Within DFT (r2SCAN), tetragonal La2 Pb5 Sn3 (No. 123) is found to have a modulus of elasticity in shear of 17 GPa and an E-modulus of 45 GPa.
trigonal Be8 S5 Se3 (No. 156) was studied in hybrid DFT (HSE06), where its average volume per atom equals 15 Å³ per atom.
WNi6Sn (Pmmn) was studied in DFT (r2SCAN), where its B0 equals 219 GPa.
Within hybrid DFT (HSE06), trigonal Ca6 O9 Sc2 (No. 162) is found to have a calculated energy gap of 5.4 eV.
Sr3Sc4Zn10 (P-6m2) was studied in r2SCAN+rVV10 (remark: the magnetic order is undecided), where its maximum local magnetic moment equals 0.05 μ_B, its magnetic polarization J equals 0.02 T and its absolute value of the spin polarization at EF equals 7 %.
monoclinic Cd1 Ge2 Li4 Se6 Te1 (No. 5) was studied in the study of doping limits (r2SCAN, against HSE06's band edges), where its n-type doping limit below the conduction band minimum equals 0.97 eV, its p-type dopability limit above the valence band edge equals 0.97 eV and its minimum of the electron and hole doping limits equals 0.97 eV.
KCaBiF6 (Cmcm) was studied in DD-RSH-CAM with spin-orbit coupling, where its calculated energy gap equals 7.8 eV.
Within hybrid DFT (HSE06), Li3Sr5Ag2Te5F5 (P2/c) is found to have a calculated energy gap of 3.0 eV.
Within r2SCAN+rVV10, orthorhombic I2 O2 Sn3 (No. 62) is found to have a magnetization M of 0.0 μB per atom.
Within DFT (r2SCAN), In8Al4SbAs11 (Pm) is found to have a high-frequency dielectric constant ε∞ (r2SCAN) of 10.41.
orthorhombic Mg2 N8 Re1 Ti5 (No. 71) was studied in DFT (r2SCAN) (remark: the magnetic order is undecided), where its maximum local magnetic moment equals 0.25 μ_B, its magnetic polarization J equals 0.00 T, its absolute value of the spin polarization at EF equals 0.00 % and its lowest energy among non-FM spin configurations, referenced to FM equals -2 meV per magnetic atom.
Within DFT (r2SCAN), rhombohedral K1 N4 O2 Zr5 (No. 166) is found to have an E_f of -2.2 eV/atom.
Within DFT (r2SCAN), MnScN (P4/nmm) is found to have an average volume per atom of 12 Å³ per atom.
Within r2SCAN+D4, monoclinic As2 Te3 (No. 14) is found to have a modulus of elasticity in shear of 11 GPa and an E-modulus of 28 GPa.
Within DFT (r2SCAN), MgTa2O6 (P-31m) is found to have a magnetization M of 0.0 μB per atom.
tetragonal Ge3 Pr3 Sm2 (No. 108) was studied in DFT (r2SCAN) (remark: 4f moments left out; the magnetic order is undecided), where its magnetization M equals 0.3 μB per atom.